DFT results

* geikielite (MgTiO3) (R-3), (0001) surface: r²SCAN surface energy γ 1.2 J/m^2
* RaPdZn (P63/mmc), (10-10) surface: r²SCAN surface energy γ 0.6 J/m^2
* CuKrI (P4/nmm), (001) surface: r2SCAN+D4 surface energy γ 0.0 J/m^2
* Pt3GaTe2 (P63/mmc), (0001) surface: r²SCAN surface energy γ 0.1 J/m^2
* trigonal NiCuSb2 (P-3m1), (10-10) facet, nonmagnetic calculation: GGA-PBE surface energy γ 0.7 J/m^2
* tetragonal ThPt2Ge2 (P4/nmm), (102) facet, terminated at a different atomic plane: r2SCAN+rVV10 surface energy γ 1.6 J/m^2
* monoclinic CdI (C2/m), (11-1) facet: r2SCAN+D4 surface energy γ 0.1 J/m^2
* tetragonal ThCu2Si2 (I4/mmm), (116) facet: r2SCAN+rVV10 surface energy γ 1.8 J/m^2
* rhombohedral TlHg2TaO6 (R-3), (0001) facet: r2SCAN+rVV10 surface energy γ 1.0 J/m^2
* MgMoN2 (P63/mmc), (0001) surface: r²SCAN surface energy γ 2.7 J/m^2
* tetragonal TiMo2 (I4/mmm), (105) facet: GGA-PBE surface energy γ 2.6 J/m^2
* trigonal BaNiPoO6 (P312), (10-11) facet, nonmagnetic calculation: r2SCAN+rVV10 (remark: may be polar) surface energy γ 0.9 J/m^2